Calculated properties

| formula | symmetry | case | method | remark | isotropic ²⁹Si hyperfine coupling a [MHz] | axial ²⁹Si hyperfine coupling b (A∥ = a + 2b) [MHz] |
|---|---|---|---|---|---|---|
| silicon | - | point defect Ta_Si, charge -1, spin 1, about Td symmetry, nucleus: Si with 3 Si at 2.34 Å and 1 Ta at 2.49 Å, 2.49 Å from the atom with the most spin, mean of 4 alike | r2SCAN on HSE06 geometries | the isotropic part lacks core polarization | 24.0 | 0.41 |
| 4H-silicon carbide | P63mc | P_C-N_C complex, 4H polytype, charge +1, spin 1/2, on the hexagonal site of C and the hexagonal site of C, about C1 symmetry, nucleus: Si with 4 C at 1.87 to 1.89 Å, 2.76 Å from the atom with the most spin | r2SCAN on HSE06 geometries | sensitive to the k-mesh; the isotropic part lacks core polarization | -27.1 | -0.91 |
| β-silicon nitride | P63/m | point defect Mn_Si, charge 0, spin 3/2, about Cs symmetry, nucleus: Si with 4 N at 1.72 to 1.73 Å, 3.03 Å from the atom with the most spin | r2SCAN on HSE06 geometries | the isotropic part lacks core polarization | -4.12 | -0.72 |